Calculated properties

Crystal & Space group & System & Method & Conduction band minimum below the vacuum level [eV] \\
\hline
actinium gallium fluoride (AcGaF$_6$) & R-3m & (11-20) surface, 10.7 Å slab & GAM & 2.75 \\
PbPo & Fm-3m & (110) surface, 9.3 Å film & DFT-r2SCAN & 3.89 \\